[MACE-MPA-0 (machine-learned potential)] Si₂CGe [Fmm2, #42], uniaxial strain ∥ [001]: -1.6%: lowest optical phonon at the zone centre (negative if imaginary) = 139.8 cm⁻¹
[DFT-PBEsol] Ga₂CuPd [P4/mmm, #123]: lowest optical phonon at the zone centre (negative if imaginary) = 76.14 cm⁻¹